Computed values

(10-10) face of α-quartz SiO2 carrying 7.6 vicinal silanol groups per nm², etch step (*O)2SiF2 + HCl(g) → (*O)SiClF2 + *OH (HCl breaking the Si-O back bond; once the site has reacted with 1 HF), cell area 1.31 nm² | transition-state theory on r2SCAN+rVV10 (remark: this method missed its lab check on barriers) | log10 of the forward rate per vacant site (s⁻¹) from the gas at a reactant partial pressure of 1 Torr and 25 °C: -17.4 | log10 of the forward rate per vacant site (s⁻¹) from the gas at a reactant partial pressure of 1 Torr and 250 °C: -9.1 | log10 of the forward rate per vacant site (s⁻¹) from the gas at a reactant partial pressure of 1 Torr and 600 °C: -4.6 | log10 of the elementary-step rate constant in s⁻¹ from the adsorbed state at T = 25 °C: -13.6 | log10 of the elementary-step rate constant in s⁻¹ from the adsorbed state at T = 250 °C: -2.8 | log10 of the elementary-step rate constant in s⁻¹ from the adsorbed state at T = 600 °C: 3.0
β-Si3N4(0001) surface with 6.0 NH2/nm² and 6.0 NH/nm², reaction Fe(CO)5 → Fe(CO)4* + CO (neutral ligand's displacement), 1.50 nm² supercell | transition-state theory on RPBE//r2SCAN+rVV10 (remark: not checked against measurements) | log10 of the rate in s⁻¹ per unoccupied site for gas-phase reactant at 1 Torr crossing the barrier at 100 °C: -25.6 | log10 of the rate in s⁻¹ per unoccupied site for gas-phase reactant at 1 Torr crossing the barrier at 200 °C: -19.9 | log10 of the rate in s⁻¹ per unoccupied site for gas-phase reactant at 1 Torr crossing the barrier at 300 °C: -16.1 | log10 of the rate in s⁻¹ per unoccupied site for gas-phase reactant at 1 Torr crossing the barrier at 400 °C: -13.4
β-ZrF4(100) carrying one extra ZrF4 formula unit, ligand transfer F* + B(CH3)3 → CH3* + BF(CH3)2, which hands CH3 to the added Zr atom (originally bonded to 6 F), 1.54 nm² supercell | transition-state theory on ωB97M-V//r2SCAN+rVV10 (remark: r2SCAN+rVV10 missed its lab check on barriers; a lower path may exist; the products lie above the transition state) | base-10 logarithm of the forward rate per unoccupied site in s⁻¹, from the gas at 1 Torr, 150 °C: -4.6 | base-10 logarithm of the forward rate per unoccupied site in s⁻¹, from the gas at 1 Torr, 250 °C: -3.9 | base-10 logarithm of the forward rate per unoccupied site in s⁻¹, from the gas at 1 Torr, 350 °C: -3.4 | log10 k_ads→TS (s⁻¹) at 150 °C, adsorbed state as reactant: 4.3 | log10 k_ads→TS (s⁻¹) at 250 °C, adsorbed state as reactant: 5.6 | log10 k_ads→TS (s⁻¹) at 350 °C, adsorbed state as reactant: 6.4
otherwise clean (110)-oriented InP surface, reaction H2(g) + CH3* → H* + CH4(g) (exchange with a surface group; the molecule's H atom bonds to the surface group's C atom, and the rest of the molecule stays on the surface) at a surface In atom, neighbouring P site occupied by H, cell area 1.47 nm² | transition-state theory on HSE06-D3(BJ)//r2SCAN+rVV10 (remark: not checked against measurements) | log10 of the rate in s⁻¹ per unoccupied site for gas-phase reactant at 1 Torr crossing the barrier at 400 °C: -5.6 | log10 of the rate in s⁻¹ per unoccupied site for gas-phase reactant at 1 Torr crossing the barrier at 550 °C: -4.0 | log10 of the rate in s⁻¹ per unoccupied site for gas-phase reactant at 1 Torr crossing the barrier at 700 °C: -2.9
dimerized Si(100)-(2×1) with one terminal Si-I bond per dimer atom, etch step (*Si)2(*SiI)SiI + MeOH(g) → (*Si)2(*SiI)Si(OCH3) + HI(g) (MeOH replacing I), cell area 1.18 nm² | transition-state theory on rev-vdW-DF2//r2SCAN+rVV10 (remark: r2SCAN+rVV10 missed its lab check on barriers; includes the strain of a crowded layer) | log10 of the forward rate per vacant site (s⁻¹) from the gas at a reactant partial pressure of 1 Torr and 25 °C: -21.3 | log10 of the forward rate per vacant site (s⁻¹) from the gas at a reactant partial pressure of 1 Torr and 250 °C: -12.0 | log10 of the forward rate per vacant site (s⁻¹) from the gas at a reactant partial pressure of 1 Torr and 600 °C: -6.9 | log10 of the elementary-step rate constant in s⁻¹ from the adsorbed state at T = 25 °C: -15.0 | log10 of the elementary-step rate constant in s⁻¹ from the adsorbed state at T = 250 °C: -4.6
(-111) surface of monoclinic HfO2, hydroxylated with 2.3 terminal and 2.3 bridging OH per nm², reaction O-H* + SiH3Me → O-SiH2Me* + H2 (first ligand exchange), cell area 1.31 nm² | transition-state theory on rev-vdW-DF2//r2SCAN+rVV10 (remark: r2SCAN+rVV10 missed its lab check on barriers) | log10 of the gas-surface reaction rate per available site (s⁻¹) at a reactant partial pressure of 1 Torr and 100 °C: -2.3 | log10 of the gas-surface reaction rate per available site (s⁻¹) at a reactant partial pressure of 1 Torr and 200 °C: -1.4 | log10 of the gas-surface reaction rate per available site (s⁻¹) at a reactant partial pressure of 1 Torr and 300 °C: -0.8 | log10 of the gas-surface reaction rate per available site (s⁻¹) at a reactant partial pressure of 1 Torr and 400 °C: -0.4 | log10 surface reaction rate constant (s⁻¹, from the adsorbed state, 100 °C): 2.6 | log10 surface reaction rate constant (s⁻¹, from the adsorbed state, 200 °C): 4.8
amorphous Si2N2O surface with 1.7 NH2/nm², 3.4 OH/nm² and 3.4 NH/nm², etch step (*O)SiF3 + H2O(g) → *OH + SiF3(OH)(g) (H2O breaking the last Si-O back bond; once the site has reacted with 2 HF; the site also has a dative bond to *NH2), at the Si coordinated before reaction to three F (1.64, 1.64, 1.67 Å), one N (1.74 Å) and one O (1.77 Å), the 1.77 Å bond breaking, 1.18 nm² cell | transition-state theory on r2SCAN+rVV10 (remark: this method missed its lab check on barriers; a higher saddle may lie on the way; its edge-sharing tetrahedra may be unusually reactive; one patch of a glass that a learned potential made; one site of one small amorphous model; other bonds change too; the reference surface relaxed to a lower form; the surface is metastable, as it has a lower form) | log10 of the forward rate per vacant site (s⁻¹) from the gas at a reactant partial pressure of 1 Torr and 25 °C: -16.2 | log10 of the forward rate per vacant site (s⁻¹) from the gas at a reactant partial pressure of 1 Torr and 250 °C: -8.6 | log10 of the forward rate per vacant site (s⁻¹) from the gas at a reactant partial pressure of 1 Torr and 600 °C: -4.4 | log10 of the elementary-step rate constant in s⁻¹ from the adsorbed state at T = 25 °C: -14.9 | log10 of the elementary-step rate constant in s⁻¹ from the adsorbed state at T = 250 °C: -3.6 | log10 of the elementary-step rate constant in s⁻¹ from the adsorbed state at T = 600 °C: 2.4
hydrogen-terminated Ge(001)-2×1 surface, reaction GeH4(g) + H* → GeH3* + H2(g) (exchange with a surface group; the molecule's Ge atom gives one of its own H atoms to the leaving group, and takes the surface's) at a surface Sn atom next to Ge, 2.56 nm² supercell | transition-state theory on HSE06-D3(BJ)//r2SCAN+rVV10 (remark: not checked against measurements) | log10 of the rate in s⁻¹ per unoccupied site for gas-phase reactant at 1 Torr crossing the barrier at 300 °C: -11.4 | log10 of the rate in s⁻¹ per unoccupied site for gas-phase reactant at 1 Torr crossing the barrier at 400 °C: -8.9 | log10 of the rate in s⁻¹ per unoccupied site for gas-phase reactant at 1 Torr crossing the barrier at 500 °C: -7.1 | log10 k_ads→TS (k in s⁻¹) at 300 °C: -4.6 | log10 k_ads→TS (k in s⁻¹) at 400 °C: -1.9 | log10 k_ads→TS (k in s⁻¹) at 500 °C: 0.1